Sr2Si (Pnma), (110) surface, 8.6 Å film by LDA → work function 2.72 eV
rhombohedral WCo (11$\bar{2}$0) (#166), 6.7 Å slab by PBEsol → work function 4.26 eV
Zn2Al3 (P-3m1), (10-10) surface, 9.7 Å film by r2SCAN → work function 4.17 eV
Nb$_{2}$Pt, (101) slab, about 12 Å thick, with vanadium in place of the outermost niobium by r2SCAN → work function 4.27 eV
orthorhombic Ba$_{2}$SrAg (010) (#62), 16.6 Å slab by HSEsol → work function 2.31 eV
tetragonal La$_{5}$SnTe$_{4}$ (110) (#87), 14.4 Å slab by PBEsol → work function 2.80 eV
tetragonal Ca$_{4}$Ga$_{2}$N (110) (#141), 8.4 Å slab by HSE06 → work function 2.62 eV
ScInAl2N4 (C2/m), (010) surface, 4.6 Å film by TM → work function 4.22 eV
orthorhombic Ir$_{2}$RhAl$_{8}$ (001) (#71), 17.1 Å slab by PBEsol → work function 4.68 eV
FeGe$_{2}$, (100) slab, about 9 Å thick, with lead in place of the outermost germanium by HSE06 (remark: doubtful) → work function 3.93 eV
tetragonal BaGa$_{2}$Ge$_{2}$ (100) (#139), 17.8 Å slab by WC → work function 3.70 eV
CuAsTe3 (Cmc21), (010) surface, 9.3 Å film by PBEsol (remark: doubtful) → work function 4.40 eV